Computed values

* ZrCoNi4 (#216): r2SCAN meta-GGA Fermi-level DOS projected onto Zr 4d orbitals (per eV per Zr atom) 0.39, Fermi-level DOS projected onto Co 3d orbitals (per eV per Co atom) 0.41, Fermi-level DOS projected onto Ni 3d orbitals (per eV per Ni atom) 0.62
* FeRuIr (#44): r2SCAN meta-GGA DOS at the Fermi level (SOC included) 0.97 per eV per atom, cohesive energy per atom with spin-orbit coupling (SOC) 5.70 eV per atom